When a (010)-oriented surface of CdZn4Te5 in Cm, monoclinic (t_film = 6.5 Å) is calculated with SevenNet-l3i5 (machine-learned potential), the E_surf is 0.22 J m-2. When Na on the Zr site (14-fold site) in Zr6RuBi2 in P31m, trigonal (1 out of 18) is calculated with r2SCAN+SOC (remark: doubtful: it includes the strain energy of another functional's geometry), the substitution energy E_sub is 1.64 eV.